[PBEsol on HSE06 geometries] polar orthorhombic hafnia (No. 29), substitutional Y impurity at the Hf site neighboring a substitutional Zr impurity at the Hf site (YHf–ZrHf), charge 0, spin 1/2, about C1 symmetry, nucleus: Hf with 7 O at 2.08 to 2.21 Å, 2.13 Å from the atom with the most spin (remark: the electron may be partly the host's own): integrated spin magnetization in the atom's Voronoi volume = -0.007 electrons
[DFT-HSE06] alpha-quartz germania (No. 152), substitutional vanadium impurity at the Ge site (remark: this method missed its lab check on levels): E_ZPL (hole capture, initial charge 0) = 3.30 eV, relaxation energy for hole capture in charge state 0 = 1.16 eV, mean phonon energy ħω for hole capture at q = 0 = 98 meV, lower bound on the Huang–Rhys factor S for hole capture in charge state 0 = 11.9, ΔE_b (classical, nonradiative hole capture, q = 0) = 0.99 eV, vertical emission energy for radiative hole capture by the 0 state = 2.14 eV
[PBEsol + non-self-consistent spin-orbit coupling on rescaled r2SCAN geometries] TaC (tantalum carbide) (No. 225), self-supporting film (orientation (100), thickness 1.12 nm), 5-layer slab at 300 K, current in the [011] direction (remark: not checked against measurements): width-normalized ballistic conductance at ΔE_F = -0.2 eV = 13.4 G₀/nm, width-normalized ballistic conductance at ΔE_F = -0.1 eV = 14.0 G₀/nm, width-normalized ballistic conductance at ΔE_F = +0.1 eV = 14.6 G₀/nm, width-normalized ballistic conductance at ΔE_F = +0.2 eV = 14.8 G₀/nm
[r2SCAN ΔSCF on r2SCAN+rVV10 geometries] α-cristobalite SiO2(101) with 2.4 OSiMe3 and 2.4 OH per nm², C atom (in C10H10Ni; bonded to H, 2 C and Ni; one of 8 alike) of reacted NiCp2 (turned into C11H13Ni (with CH3 from the slab, on Si)), coverage 0.61 per nm² (remark: not checked against measurements; one of several forms of this termination; other products may be lower): C 1s XPS peak shift in binding energy, referenced to C with 4 bonded H neighbours in CH4 vapour = -1.96 eV, initial-state contribution to the C 1s core-level shift relative to C bonded to 4 H in gas-phase CH4 = 0.47 eV, final-state contribution to the C 1s core-level shift relative to C bonded to 4 H in gas-phase CH4 = -2.43 eV
[a mean-field microkinetic model on r2SCAN+rVV10//rev-vdW-DF2 (worse than guessing on published processes)] thermal ALD of NiSi on Ni/Si-terminated NiSi(010) (axes b < a < c) from Ni(CH2CHCH2)2, then SiHCl3, then H2, doses: 10 Pa for 2 s then 100 Pa for 10 s then 100 Pa for 10 s, with 5 s purges (remark: this model missed its lab check; growth from the precursor alone may be false; the precursor already loosens a ligand as it lands; the model has no sink for the precursor's carbon, so any that stays limits growth; saturation is unsure, as dense layers rebuild the surface; unlimited, CVD-like growth from an endless supply of gas, off the film's composition, with solid C favoured): net Ni GPC at 300 °C = 39 atoms/nm², net Si GPC at 300 °C = 0.57 atoms/nm²
[PBEsol on HSE06 geometries] zinc-blende gallium arsenide (No. 216), substitutional Si impurity at the Ga site neighboring an interstitial H atom (Si_Ga–H_i), charge +1, spin 1/2, about C3v symmetry, nucleus: Si with 1 H at 1.54 Å and 3 As at 2.36 Å, part of the defect, 3.4 Å from the atom with the most spin (remark: this charge is never the stable one): integrated spin magnetization in the atom's Voronoi volume = 0.124 electrons
[DFT-r2SCAN] a-In–Ga–Zn–O with cation ratio In:Ga:Zn = 2:1:3, 36 Zn atoms, non-defective cell, melt-quench realization 3 (remark: not checked against measurements; a learned potential made the glass): atom-to-atom spread (1σ) of the initial-state Zn 1s shift = 0.30 eV, min. Zn 1s ΔE_B (initial state, vs. mean) = -0.89 eV, highest initial-state Zn 1s binding energy minus the mean for the same atoms = 0.81 eV
[HSE06 on r2SCAN geometries] excess Ni atom in non-crystalline Y2O3, total cell charge 0, mean over cells of the lowest-energy site (remark: not checked against measurements; a learned potential made the glass; an electronic state is unsure; the glass settled further in some cells): E_sol vs. isolated Ni atom = -2.27 eV